## 4H-SiC [P63mc], chlorine–vacancy complex (Cl_C–V_C), on two quasi-cubic C lattice sites, total spin moment 0 μB in the +3 charge state and 1 μB in the +2 charge state, a metastable rather than ground state in the +3 charge state
DD-r²SCAN results
remark: such barriers missed their lab check, and real ones can be far lower
Marcus activation energy for electron capture by the defect in charge state +3: 1.39 eV
classical hole capture barrier at charge +2 from the configuration coordinate diagram: 0.13 eV
Marcus barrier for hole capture in charge state +2: 0.08 eV

## Al-doped 4H-SiC (P6₃mc, 1.56% of C sites substituted, 7.6×10²⁰ cm⁻³), neutral dopants periodically arranged on hexagonal sites (4 Si neighbors, symmetry 3m), undoped lattice constants from r2SCAN, SOC omitted
TASK on r²SCAN geometries results
remark: not checked against measurements; another form is close in energy, and other methods may prefer it
shift upon doping of the lowest component of the split minority-spin CBM: -0.103 eV
spectral weight of the lowest level of the split conduction band edge (minority spin): 30 %
shift of the second-lowest minority-spin CBM-derived level upon doping: 0.033 eV
spectral weight of the second-lowest minority-spin level derived from the conduction-band edge: 66 %

## dissociative attachment of a free electron to HSO2 (gas phase, products SO2⁻ and H)
CCSD(T)//ωB97X-D3(BJ) results
remark: not checked against measurements
thermochemical threshold at 0 K: -0.42 eV

## layered hexagonal (held flat) GaN with Mg on 12.5% of the cation sites and Hf on 12.5% of the cation sites, stress-free, one quasi-random Ga36Mg6Hf6N48 cell
r²SCAN+rVV10 results
mean q_B(Ga): 1.69 e
mean q_B(Hf): 2.36 e
mean q_B(Mg): 1.71 e
mean q_B(N): -1.77 e

## bare Ru(0001), band of the C-C stretch of CH3 bonded to C (mixed with the rock of CH3 bonded to C; skeletal bend at S bonded to C and three Ru; one mode per cell) at the reacting site after the step EtSH → SEt* + H* (EtSH dissociates at a bond to H), 1.0 nm² cell
rev-vdW-DF2 results
remark: such values missed their lab check in r2SCAN+rVV10; the product may have lower forms
band position (harmonic approximation): 1027 cm^-1

## lone Rh atom on a free-standing graphene membrane with a divacancy, 4 of its perimeter carbon atoms being replaced by O
rev-vdW-DF2 on r²SCAN+rVV10 geometries results
remark: the same calculation in r2SCAN+rVV10 missed its lab check
binding energy at the global-minimum site with respect to the free atom, positive if bound: 2.30 eV
energy at the top of the pass-through barrier, relative to the atom far from the sheet: -0.73 eV
most favorable site energy, adatom on the perfect sheet as reference: -0.53 eV
saddle-point energy for permeation through the sheet, relative to an adatom on the pristine sheet: 1.04 eV

## isolated neutral He–Br atom pair, lowest electronic state found, relative to the separated-atom limit
scalar-relativistic r²SCAN results
remark: not checked against measurements
interatomic potential energy U(r) at r = 0.3 Å: 595.2 eV
interatomic potential energy U(r) at r = 0.35 Å: 421.1 eV
interatomic potential energy U(r) at r = 0.4 Å: 310.1 eV
interatomic potential energy U(r) at r = 0.45 Å: 233.6 eV
interatomic potential energy U(r) at r = 0.5 Å: 177.7 eV
interatomic potential energy U(r) at r = 0.6 Å: 104.0 eV

## rutile TiO2 with 2 Sc for Ti and 1 O vacancy in 8 formula units, lowest arrangement found, (001) film at +2% biaxial strain, space group Imm2, the ideal rutile cell's axes a ≤ b
PBEsol results
remark: not checked against measurements
lattice constant a: 4.743 Å
b-axis length: 4.743 Å
c-axis lattice constant: 3.007 Å
formula-unit volume: 33.75 Å³
max. cell-angle deviation from 90°: 3.8 °

## bixbyite In2O3 [Ia-3], gallium replacing indium (Ga_In), charge +1, spin 1/2, on the In site with 6 O at a mean 2.18 Å, about C1 symmetry, nucleus: O with 1 Ga at 2.13 Å and 2 In at 2.23 to 2.34 Å, with the most spin
r²SCAN on HSE06 geometries results
¹⁷O quadrupole coupling constant: -9.79 MHz
atomic spin population (Voronoi partitioning): 0.611 electrons

## glassy InGaZnO4, O atom (bonded to 1 In, 1 Ga and 1 Zn; 2.95 Å from the defect) at an O vacancy holding one H (charge +1; as H on metal; the missing O was bonded to 3 In; nearest metals In at 2.0 Å, In at 2.1 Å, In at 2.3 Å, Zn at 3.1 Å and In at 3.1 Å)
LAK on r²SCAN geometries results
remark: such values missed their lab check; a learned potential made the glass
¹⁷O quadrupole coupling constant (C_Q): 4.26 MHz

## the aqueous equilibrium [Mn(H2O)6]²⁺ + F⁻ ⇌ [MnF(H2O)5]⁺ + H2O
LC-ωPBE-D3(BJ)/SMD//B3LYP-D4 with no outer waters results
remark: the same calculation in ωB97M-V/SMD missed its lab check; the method's mean absolute error on like measurements is 8.8 log units
log10 of the stability constant at 25 °C: 13.6

## the aqueous equilibrium [CoCl4(H2O)2]⁻ + Cl⁻ ⇌ [CoCl5(H2O)]²⁻ + H2O
r²SCAN-D4/SMD//B3LYP-D4 with 12 explicit outer waters results
remark: the same calculation in ωB97M-V/SMD missed its lab check; the method's mean absolute error on like measurements is 1.9 log units; a closed shell was kept, though an open one is lower; a species may have a lower form
log10 of the stability constant at 25 °C: -6.0

## isolated neutral Ga–Kr atom pair, lowest electronic state found, relative to the separated-atom limit
scalar-relativistic MP2 results
remark: not checked against measurements
interatomic potential energy U(r) at r = 0.8 Å: 329.6 eV
interatomic potential energy U(r) at r = 0.9 Å: 201.4 eV
interatomic potential energy U(r) at r = 1 Å: 129.3 eV
interatomic potential energy U(r) at r = 1.1 Å: 85.75 eV
interatomic potential energy U(r) at r = 1.2 Å: 57.96 eV
interatomic potential energy U(r) at r = 1.3 Å: 39.56 eV

## wurtzite ZnO [P63mc], In on Zn's site next to a vacancy of Zn, charge +1, spin 1, about Cs symmetry, nucleus: O with 3 Zn at 2.00 to 2.02 Å, with the most spin, mean of 2 alike
r²SCAN on HSE06 geometries results
¹⁷O quadrupole coupling constant: -7.04 MHz
atomic spin population (Voronoi partitioning): 0.584 electrons

## amorphous Si3N4 film surface with NH2 and NH site densities of 4.3 and 4.3 nm⁻², respectively, reaction C5H9O2* + H* → tBuCOOH at a full inhibitor layer of pivalic acid (bound by tBuCOOH + NH2* → C5H9O2* + NH3; 3.4 per nm²), surface cell area 1.16 nm²
rev-vdW-DF2//r²SCAN+rVV10 results
remark: r2SCAN+rVV10 missed its lab check on layers' densities and losses; its edge-sharing tetrahedra may be unusually reactive; one patch of a glass that a learned potential made; the slab has a lower form
reaction energy before product desorption: 1.58 eV
reaction energy including product desorption: 3.59 eV
E_des of the gaseous product: 2.01 eV

## missing Si atom close to the Si4O5N2/Si(001) heterointerface, site coordinated to 4 Si in the Si layer, 5.0 Å from interface 2, Fermi level at the top of the Si valence band, with respect to elemental Si
HSE06 results
remark: one site in one model; a nearby site is lower; a lower state of another sort isn't counted; not checked against measurements
E_form(q = 0): 2.72 eV